r2SCAN ΔSCF on r2SCAN+rVV10 geometries run on amorphous SiO2 with 4.1 OH groups/nm², surface O atom (bonded to Si, and to O of the adsorbate; accepting an H bond from O; 2.0 Å below the adsorbate-free surface's top heavy atom) beside adsorbed atomic O, 0.69 nm⁻² coverage (remark: its lab check passed, but had no case like this; one small patch, and a learned potential made the glass; the surface is metastable, as it has a lower form; a bond of the surface opens; less sure, as electrons probably drifted into a level that the hole pulls down) finished: BE(O 1s) relative to E_vac of the surface prior to adsorption (single-line experimental calibration) = 539.44 eV, O 1s relative binding energy (substrate line set to zero) = 1.24 eV, final-state (screening) contribution to the O 1s binding energy shift from the substrate line = -0.47 eV